interstitial hydrogen in amorphous indium zinc oxide (In:Zn = 2:1) (q = -1, d(H–In) = 1.91 Å, 2.09 Å, d_min(H···O) = 2.55 Å) was studied in r2SCAN (remark: a learned potential made the glass; this method's wavenumbers just missed their lab check), where its top harmonic frequency among the H vibrations equals 1206 cm-1 and its H Bader charge equals -0.45 e.

H interstitial in amorphous In-Ga-Zn-O (In:Ga:Zn = 2:1:1) (charge -1, H coordinated by Zn at 1.54 Å and Ga at 2.05 Å, nearest-neighbour O of H at 2.33 Å) was studied in r2SCAN (remark: a learned potential made the glass; this method's wavenumbers just missed their lab check), where its top harmonic frequency among the H vibrations equals 1874 cm-1 and its H Bader charge equals -0.42 e.

H interstitial in amorphous In-Ga-Zn-O (In:Ga:Zn = 1:3:2) (charge -1, H coordinated by Zn at 1.87 Å and In at 1.95 Å, nearest-neighbour O of H at 2.68 Å) was studied in r2SCAN (remark: a learned potential made the glass; this method's wavenumbers just missed their lab check), where its top harmonic frequency among the H vibrations equals 1232 cm-1 and its H Bader charge equals -0.50 e.

Within r2SCAN, an O vacancy holding one H in amorphous Ga-Zn oxide (Ga:Zn = 1:1) (charge +1, H coordinated by Ga at 1.60 Å and Zn at 1.84 Å, nearest-neighbour O of H at 2.80 Å) (remark: a learned potential made the glass; this method's wavenumbers just missed their lab check) is found to have a top harmonic frequency among the H vibrations of 1785 cm-1 and a H Bader charge of -0.43 e.

single hydrogen atom at an oxygen vacancy site in amorphous In-Sn-Zn oxide, cation ratio In:Sn:Zn = 3:1:2 (q = +1, d(H–In) = 1.76 Å, 2.10 Å, d_min(H···O) = 2.35 Å) was studied in r2SCAN (remark: a learned potential made the glass; this method's wavenumbers just missed their lab check), where its top harmonic frequency among the H vibrations equals 1721 cm-1 and its H Bader charge equals -0.40 e.

Within r2SCAN, interstitial hydrogen in amorphous indium gallium oxide (In:Ga = 1:2) (q = -1, d(H–In) = 1.87 Å, 1.88 Å, d_min(H···O) = 2.47 Å) (remark: a learned potential made the glass; this method's wavenumbers just missed their lab check) is found to have a top harmonic frequency among the H vibrations of 1655 cm-1 and a H Bader charge of -0.46 e.

an O vacancy holding one H in amorphous Ga-Zn oxide (Ga:Zn = 1:2) (charge +1, with H bonded to Ga at 1.62 Å, Zn at 1.84 Å, and 2.77 Å from the nearest O) was studied in r2SCAN (remark: a learned potential made the glass; this method's wavenumbers just missed their lab check), where its top harmonic frequency among the H vibrations equals 1742 cm-1 and its H Bader charge equals -0.43 e.

Within r2SCAN, H interstitial in amorphous In-Ga-Zn-O (In:Ga:Zn = 3:1:2) (q = -1, d(H–Zn) = 1.63 Å, 1.67 Å, d_min(H···O) = 2.60 Å) (remark: a learned potential made the glass; this method's wavenumbers just missed their lab check) is found to have a top harmonic frequency among the H vibrations of 1712 cm-1 and a H Bader charge of -0.44 e.

an O vacancy holding one H in amorphous Ga-Zn oxide (Ga:Zn = 2:1) (charge -1, H coordinated by Ga at 1.54 Å and Zn at 1.98 Å, nearest-neighbour O of H at 2.37 Å) was studied in r2SCAN (remark: a learned potential made the glass; this method's wavenumbers just missed their lab check), where its top harmonic frequency among the H vibrations equals 1995 cm-1 and its H Bader charge equals -0.38 e.

H interstitial in amorphous In-Ga-Zn-O (In:Ga:Zn = 5:1:3) (q = -1, d(H–In) = 1.81 Å, 1.90 Å, d_min(H···O) = 2.51 Å) was studied in r2SCAN (remark: a learned potential made the glass; this method's wavenumbers just missed their lab check), where its top harmonic frequency among the H vibrations equals 1733 cm-1 and its H Bader charge equals -0.44 e.

oxygen vacancy containing a single hydrogen atom, amorphous InGaZnO4, 3 K/ps cooling (charge +1, H coordinated by Ga at 1.56 Å and Zn at 2.23 Å, nearest-neighbour O of H at 2.52 Å) was studied in r2SCAN (remark: a learned potential made the glass; this method's wavenumbers just missed their lab check), where its top harmonic frequency among the H vibrations equals 1901 cm-1 and its H Bader charge equals -0.41 e.

an O vacancy holding one H in amorphous In-Ga oxide (In:Ga = 1:5) (charge +1, H coordinated by Ga at 1.61 Å and In at 1.97 Å, nearest-neighbour O of H at 2.54 Å) was studied in r2SCAN (remark: a learned potential made the glass; this method's wavenumbers just missed their lab check), where its top harmonic frequency among the H vibrations equals 1799 cm-1 and its H Bader charge equals -0.46 e.

Within r2SCAN, H interstitial defect in amorphous Ga2O3 (q = -1, d(H–Ga) = 1.64 Å, 1.65 Å, d_min(H···O) = 2.19 Å) (remark: a learned potential made the glass; this method's wavenumbers just missed their lab check) is found to have a top harmonic frequency among the H vibrations of 2008 cm-1 and a H Bader charge of -0.48 e.

interstitial H in amorphous In-Ga-Zn oxide (In:Ga:Zn = 3:2:1) (charge -1, with H bonded to Ga at 1.59 Å, and 2.65 Å from the nearest O) was studied in r2SCAN (remark: a learned potential made the glass; this method's wavenumbers just missed their lab check), where its top harmonic frequency among the H vibrations equals 1755 cm-1 and its H Bader charge equals -0.43 e.

an O vacancy holding one H in amorphous In-Zn oxide (In:Zn = 5:1) (q = +1, d(H–In) = 1.83 Å, 2.31 Å, d_min(H···O) = 2.67 Å) was studied in r2SCAN (remark: a learned potential made the glass; this method's wavenumbers just missed their lab check), where its top harmonic frequency among the H vibrations equals 1404 cm-1 and its H Bader charge equals -0.45 e.

interstitial hydrogen in amorphous indium zinc oxide (In:Zn = 1:2) (charge -1, H coordinated by Zn at 1.60 Å and In at 1.96 Å, nearest-neighbour O of H at 2.39 Å) was studied in r2SCAN (remark: a learned potential made the glass; this method's wavenumbers just missed their lab check), where its top harmonic frequency among the H vibrations equals 1771 cm-1 and its H Bader charge equals -0.44 e.

interstitial H in amorphous In-Ga-Zn oxide (In:Ga:Zn = 1:2:1) (charge -1, with H bonded to Zn at 1.61 Å, In at 1.92 Å, and 2.33 Å from the nearest O) was studied in r2SCAN (remark: a learned potential made the glass; this method's wavenumbers just missed their lab check), where its top harmonic frequency among the H vibrations equals 1679 cm-1 and its H Bader charge equals -0.45 e.

an O vacancy holding one H in amorphous In-Ga oxide (In:Ga = 1:1) (q = +1, d(H–Ga) = 1.74 Å, 1.76 Å, d_min(H···O) = 2.65 Å) was studied in r2SCAN (remark: a learned potential made the glass; this method's wavenumbers just missed their lab check), where its top harmonic frequency among the H vibrations equals 1351 cm-1 and its H Bader charge equals -0.49 e.

Within r2SCAN, H interstitial in amorphous In-Ga-Zn-O (In:Ga:Zn = 10:1:1) (charge state -1, H bonded to In (1.80 Å), closest O 2.53 Å away from H) (remark: a learned potential made the glass; this method's wavenumbers just missed their lab check) is found to have a top harmonic frequency among the H vibrations of 1478 cm-1 and a H Bader charge of -0.41 e.

single hydrogen atom at an oxygen vacancy site in amorphous In-Ga-Zn oxide, cation ratio In:Ga:Zn = 3:1:1 (charge -1, H coordinated by Ga at 1.59 Å and In at 2.15 Å, nearest-neighbour O of H at 2.57 Å) was studied in r2SCAN (remark: a learned potential made the glass; this method's wavenumbers just missed their lab check), where its top harmonic frequency among the H vibrations equals 1733 cm-1 and its H Bader charge equals -0.44 e.

Within r2SCAN, an O vacancy holding one H in amorphous Ga-Zn oxide (Ga:Zn = 5:1) (charge state +1, H bonded to Ga (1.55 Å), closest O 2.48 Å away from H) (remark: a learned potential made the glass; this method's wavenumbers just missed their lab check) is found to have a top harmonic frequency among the H vibrations of 1961 cm-1 and a H Bader charge of -0.37 e.

Within r2SCAN, interstitial H in amorphous Sn-Zn oxide (Sn:Zn = 1:2) (charge -1, with H bonded to Sn at 1.75 Å, and 2.50 Å from the nearest O) (remark: a learned potential made the glass; this method's wavenumbers just missed their lab check) is found to have a top harmonic frequency among the H vibrations of 1676 cm-1 and a H Bader charge of -0.40 e.

single hydrogen atom at an oxygen vacancy site in amorphous In-Ga-Zn oxide, cation ratio In:Ga:Zn = 1:1:2 (q = +1, d(H–Zn) = 1.66 Å, 1.67 Å, d_min(H···O) = 2.69 Å) was studied in r2SCAN (remark: a learned potential made the glass; this method's wavenumbers just missed their lab check), where its top harmonic frequency among the H vibrations equals 1538 cm-1 and its H Bader charge equals -0.41 e.

H interstitial in amorphous In-Ga-Zn-O (In:Ga:Zn = 1:4:1) (q = -1, d(H–Ga) = 1.63 Å, 1.65 Å, d_min(H···O) = 2.34 Å) was studied in r2SCAN (remark: a learned potential made the glass; this method's wavenumbers just missed their lab check), where its top harmonic frequency among the H vibrations equals 2090 cm-1 and its H Bader charge equals -0.49 e.